B3LYP-D4/C-PCM with no outer waters gives [TaO(OH)4(H2O)]- in aqueous media (distorted octahedral, singlet) a bond length from Ta to oxo of 1.787 Å, a shortest bond length from Ta to hydroxide of 1.994 Å, a longest bond length from Ta to hydroxide of 2.035 Å and a bond length from Ta to water of 2.523 Å.